First-principles data

compound; space group; functional; remark; result
palladium monosilicide; Pnma; RPBE on rescaled r2SCAN geometries; not checked against measurements; area-normalized bulk ballistic conductance G_bal/A along [010] at 300 K 0.486 ×10¹⁵ S/m²
ditantalum silicide; I4/mcm; PBEsol + non-self-consistent spin-orbit coupling on rescaled r2SCAN geometries; not checked against measurements; area-normalized bulk ballistic conductance G_bal/A along [11̄1̄] at 300 K 0.295 ×10¹⁵ S/m²
rhenium; P6₃/mmc; RPBE on rescaled r2SCAN geometries; not checked against measurements; area-normalized bulk ballistic conductance G_bal/A along [12̄10] at 300 K 1.10 ×10¹⁵ S/m²
Ru₂Al₃; I4/mmm; RPBE on rescaled r2SCAN geometries; not checked against measurements; area-normalized bulk ballistic conductance G_bal/A along [110] at 300 K 0.501 ×10¹⁵ S/m²
Ni; Fm-3m; r2SCAN on rescaled PBEsol geometries; not checked against measurements; area-normalized bulk ballistic conductance G_bal/A along [101̄] at 300 K 1.70 ×10¹⁵ S/m²
ditantalum nitride; P3̄m1; PBEsol on rescaled r2SCAN geometries; not checked against measurements; area-normalized bulk ballistic conductance G_bal/A along [112̄3̄] at 300 K 0.853 ×10¹⁵ S/m²
hafnium nitride; Fm3̄m; RPBE on rescaled r2SCAN geometries; not checked against measurements; area-normalized bulk ballistic conductance G_bal/A along [100] at 300 K 1.04 ×10¹⁵ S/m²
AuAl2; Fm-3m; PBEsol on rescaled r2SCAN geometries; not checked against measurements; area-normalized bulk ballistic conductance G_bal/A along [12̄1] at 300 K 0.746 ×10¹⁵ S/m²